{"compound": "reaction [Sn(H₂O)₅]²⁺ + C₆H₅O₇³⁻ ⇌ [Sn(C₆H₅O₇)(H₂O)]⁻ + 4 H₂O in aqueous solution", "system": "ligand, in any protonation state: citrate", "method": "r2SCAN-D4/SMD//B3LYP-D4 with 12 explicit outer waters", "remark": "the same calculation in ωB97M-V/SMD missed its lab check; the method's mean absolute error on like measurements is 1.9 log units", "binding constant expressed as log10 K at 25 °C": 11.6}
{"compound": "reaction [Ga(H₂O)₆]³⁺ + C₂H₃N₃ ⇌ [Ga(C₂H₃N₃)(H₂O)₅]³⁺ + H₂O in aqueous solution", "system": "ligand, in any protonation state: 1,2,3-triazole", "method": "PBE0-D3(BJ)/SMD//B3LYP-D4 with no outer waters", "remark": "the same calculation in ωB97M-V/SMD missed its lab check; the method's mean absolute error on like measurements is 8.8 log units", "binding constant expressed as log10 K at 25 °C": 2.1}